Calculated properties

| compound | symmetry | system | functional | result |
|---|---|---|---|---|
| ordered AlSb0.125As0.875 | F-43m | Cl at an interstitial site (Cl_i), an ordered alloy | DFT-r2SCAN | Bader charge of the Cl atom (defect charge +1) -0.74 e; Bader charge of the Cl atom (defect charge -1) -1.04 e |
| rhombohedral bismuth triselenide | R-3m | Cl at an interstitial site (Cl_i) | r2SCAN+rVV10 | Bader charge of the Cl atom (defect charge +1) -0.58 e |